| crystal | space group | case | method | remark | result |
|---|---|---|---|---|---|
| HfSiC2 | P3m1 | (11-20) surface, 8.4 Å film | r2SCAN | - | electron affinity (EA) 2.42 eV |
| Pb₇S₆Se | C2/m | - | PBE | without LO-TO splitting | highest Γ-point phonon frequency 217 cm^-1 |
| Al₂PAs | P3m1 | neutral As vacancy (V_As) (site 2 of 3), 48-atom cell | r2SCAN | doubtful: the moment doesn't fit the electron count, so bands are partly filled on this k-mesh | theoretical widest gap in the density of states around EF 0.519 eV; theoretical gap between the highest occupied and lowest unoccupied levels 0.000 eV |
| intermetallic MgAg₃ | I4/mmm | Li at the Mg position (Li_Mg), 1 in 8 | PBEsol | - | density of states N(E) averaged over approximately EF ± 0.4 eV 0.281 states/eV per atom |